Calculated properties

the Σ31 (7-32)[11-2] symmetric tilt grain boundary in bcc Mo was studied in DFT (r2SCAN), where its nearest-neighbor Mo-Mo distance (shortest) equals 2.42 Å.